Simulation summary

r²SCAN gives Ir₂LaSi₂ (I4/mmm, no. 139) an average linear thermal expansion coefficient at 300 K of 7.5 ppm/K, a mean CLTE, 300 K to 1000 K of 7.9 ppm/K, an αL (full QHA, 300 K) of 7.9 ppm/K, an electronic contribution to the thermal expansion coefficient of -0.1 ppm/K, a Gruneisen constant at 300 K of 1.53 and a thermal pressure coefficient γV at 300 K of 3.3 MPa/K.
r2SCAN+U gives orthorhombic TiSmO₃ (remark: 4f levels left out) a calculated electronic band gap of 1.10 eV.
HSE06 + spin-orbit coupling predicts that hole-type charge carriers in AgCsCl₂ (Cmcm, no. 63) has a peak τ-scaled power factor σS²/τ at 300 K of 21 ×10¹⁰ W/(m K² s), a peak τ-scaled power factor σS²/τ at 600 K of 40 ×10¹⁰ W/(m K² s) and a peak τ-scaled power factor σS²/τ at 900 K of 54 ×10¹⁰ W/(m K² s).
r²SCAN gives ordered In₀.₅Al₀.₅N (Pmc2₁, no. 26) (T/K = 300) a cubic anharmonic force as a percentage of the harmonic force at classical thermal displacements of 14, a percentage contribution of four-phonon processes to the scattering of heat-carrying phonons of 4 and a percentage of lattice thermal conductivity from wave-like tunnelling of 0.00.
r²SCAN gives YAu₂S₄O₁₆ (C2/m, no. 12) a mean phonon frequency ⟨ω⟩ for Y atoms of 150 cm-1, a mean phonon frequency ⟨ω⟩ for Au atoms of 129 cm-1, a mean phonon frequency ⟨ω⟩ for S atoms of 675 cm-1 and a mean phonon frequency ⟨ω⟩ for O atoms of 522 cm-1.
r²SCAN predicts that AlMgB₁₄ (Imma, no. 74) has a root-mean-square displacement of Mg along one axis at 298 K of 0.120 Å, a root-mean-square displacement of Al along one axis at 298 K of 0.069 Å and a root-mean-square displacement of B along one axis at 298 K of 0.058 Å.
r2SCAN+U gives RbVS₂O₈ (R3̄, no. 148) (remark: without LO-TO splitting) an ω_max(Γ) of 1278 cm-1.
r2SCAN + spin-orbit coupling predicts that holes in BaBiO(BO3) (Pnma) (remark: The holes are so heavy that they may hop rather than move in bands, which the calculation assumes) has a peak τ-scaled power factor σS²/τ at 300 K of 14 ×10¹⁰ W/(m K² s), a peak τ-scaled power factor σS²/τ at 600 K of 15 ×10¹⁰ W/(m K² s) and a peak τ-scaled power factor σS²/τ at 900 K of 15 ×10¹⁰ W/(m K² s).
r2SCAN+rVV10 gives AgC₂N₃ (P3₁21, no. 152) (remark: without LO-TO splitting) an ω_max(Γ) of 2387 cm-1.
r2SCAN+U predicts that MnZnO₃ (R3̄, no. 148) (T/K = 300) has a frequency at 50% cumulative lattice thermal conductivity for 100 nm grains of 98 cm-1 and a frequency at 90% cumulative lattice thermal conductivity for 100 nm grains of 266 cm-1.
r2SCAN + spin-orbit coupling gives conduction-band electrons in TaON (C2/m, no. 12) a Seebeck coefficient (1e+18 cm⁻³ doping, 600 K) of -698 μV K⁻¹, a Seebeck coefficient (1e+19 cm⁻³ doping, 600 K) of -500 μV K⁻¹, a Seebeck coefficient (1e+20 cm⁻³ doping, 600 K) of -303 μV K⁻¹ and a Seebeck coefficient (1e+21 cm⁻³ doping, 600 K) of -123 μV K⁻¹.
r²SCAN predicts that Ca2BiVO6 (Cmc21) has a highest polar LO phonon frequency of 876 cm-1.
r2SCAN+U and r2SCAN+U+rVV10 predicts that NaMo6Cl13 (P-1) has a highest polar LO phonon frequency of 382 cm-1.
r²SCAN predicts that HgCu₂GeSe₃S (Cm, no. 8) has a heat of formation of -0.32 eV/atom.
r2SCAN and r2SCAN+rVV10 gives SeS2 (C2) an ion-clamped dielectric constant of 5.95, an ε0 − ε∞ of 0.10, a RI of 2.44, a linear birefringence of 1.060, a R (below Eg) of 0.175 and an electronic polarizability volume of 12.0 Å³ per formula unit.
r²SCAN predicts that AlZnNi₂ (P4/mmm, no. 123) has a room-temperature resistivity of 7.9 micro-ohm cm.